Task: estimate the DFT-r2SCAN result for TiSi2 (Strukturbericht C54), (113) twin boundary, Al on Si site (one impurity atom per 0.72 nm², a being the shortest cell edge and c the longest) (remark: not checked against measurements).
Answer: ΔE_seg for the lowest-energy segregation site, bulk TiSi2 substitutional reference (negative = attractive) -0.69 eV